| compound | space group | case | theory | remark | result |
|---|---|---|---|---|---|
| quartz (SiO2) | P3221 | complex formed by S replacing O and C replacing Si, charge +1, C1 symmetry, local vibrational mode: the highest of 2, mainly a stretch of O-C | PBEsol at r2SCAN's lattice | its lab check passed, but had no case like this | mode frequency (harmonic) 1450 cm^-1 |
| Si(110) surface with all other sites capped by H | - | band of the Si-H stretch of SiH bonded to three Si (3 modes per cell) at the reacting site before the step SiHCl3(g) → SiHCl2* + Cl* (at two bonded surface atoms (bare Si and bare Si)), 1.3 nm² cell | r2SCAN+rVV10 | - | harmonic freq. (intensity-weighted avg.) 2149 cm^-1; Morse estimate of the anharmonic vibrational wave number 2070 cm^-1; harmonic frequency ω of the deuterated analog (D for H) 1546 cm^-1 |